Calculations on PbCrF6 (R-3) (on the lattice of PbMoF6) with SevenNet-0 (machine-learned potential) yield a minimum optical phonon frequency ω_min at the Γ point (imaginary modes negative) of 45.08 cm⁻¹. With mBEEF, we obtain for MnIrO3 (#148) (remark: not the ground state) a net magnetic moment μ of 0.00 μB per atom.